Computed values

## B1 BaTe
PBE results
net spin moment: 0.00 μB per atom

## Fe2CrO4 in P-4m2
r2SCAN+U results
remark: the magnetic order is undecided
net spin moment: 0.14 μB per atom
observed: Fe2CrO4 (spinel, Fd-3m): saturation moment per atom 0.343 μB

## ZrMoSi in Pnma, #62
r2SCAN results
net spin moment: 0.00 μB per atom

## K6Ti2S9 in P1, #1
r2SCAN+rVV10 results
net spin moment: 0.00 μB per atom